First-principles data

La3In (P63/mmc) by r2SCAN meta-GGA -> real relative permittivity (n² − k²) at 633 nm -9.2, imaginary part of the dielectric constant at a wavelength of 633 nm 25
La3Cu2 (I4/mmm) by r2SCAN meta-GGA -> net magnetization 0.13 μB per atom
Y2AuZn2 (C2/m) by r2SCAN meta-GGA -> 4d-projected local density of states at the Fermi level per eV per yttrium atom 1.23, 5d-projected local density of states at the Fermi level per eV per gold atom 0.073, 3d-projected local density of states at the Fermi level per eV per zinc atom 0.012
Y2TiIr4Si3 (P-4m2) by r2SCAN meta-GGA -> optical reflectivity R at 450 nm 48 %, optical reflectivity R at 550 nm 44 %, optical reflectivity R at 633 nm 45 %, optical reflectivity R at 650 nm 46 %
Sr2AgCuSe2F2 (P-4m2) by r2SCAN meta-GGA -> electron occupation of the 2p subshell per fluorine atom 5.8, centre of gravity of the occupied F 2p states with respect to the top of the valence band -5.71 eV
Rb3LuSb2O6 (P-3m1) by r²SCAN shifted to the HSE06 gap -> direct absorption onset at α = 1 μm⁻¹ 4.11 eV, calculated absorption onset relative to the band gap 0.38 eV, direct absorption onset at α = 10 μm⁻¹ 4.40 eV, α_direct at λ = 589 nm 0.00 per μm, ideal solar cell efficiency for a 0.5 μm thick absorber with direct absorption only 0.0 %
YCu3As2 (P-3m1) by r2SCAN meta-GGA -> shortest Cu–As bond length 2.46 Å, Cu–Cu nearest-neighbor distance 2.55 Å, shortest Y–As bond length 2.91 Å
Mn3(SeO3)4 (P-1) by r²SCAN+U+rVV10 -> E_f -1.29 eV atom⁻¹
IrPdGe2 (Pmc21) by r2SCAN meta-GGA -> stiffness coefficient c11 223 GPa, stiffness coefficient c12 123 GPa, stiffness coefficient c13 118 GPa, stiffness coefficient c22 229 GPa, stiffness coefficient c23 109 GPa, stiffness coefficient c33 321 GPa
Zr3CuAu2Al3 (P-62m) by r2SCAN meta-GGA -> mean atoms-in-molecules (AIM) charge on Zr 1.63 e, mean atoms-in-molecules (AIM) charge on Cu -2.42 e, mean atoms-in-molecules (AIM) charge on Au -2.83 e, mean atoms-in-molecules (AIM) charge on Al 1.07 e
W2Ga5 (P4/mbm) by r2SCAN meta-GGA -> absorptive part ε_2 of the interband dielectric function averaged from 800 to 2500 nm 41
(NO2)BiF6 (Cmmm) by r²SCAN+rVV10 -> electron effective mass for density of states calculations 0.95 m_0, CB effective density of states at 300 K 2.3e+19 cm^-3, splitting between the lowest and second-lowest conduction bands 0.70 eV, effective hole mass 6.1 m_0, density of states effective mass of holes 9.6 m_0, valence band effective density of states N_v at 300 K 7.5e+20 cm^-3